Simulation summary

r2SCAN predicts that the point defect Mg_In in α′-Ag₃In (Pm3̄m) (1 in every 8 substituted) has an average DOS within approximately ±0.4 eV of the Fermi level of 0.287 states/eV per atom.
optB88-vdW predicts that the point defect Pb_Mg in intermetallic Mg₂WRh₃ (P4/mmm) (1 in every 8 substituted) has an average DOS within approximately ±0.4 eV of the Fermi level of 0.590 states/eV per atom.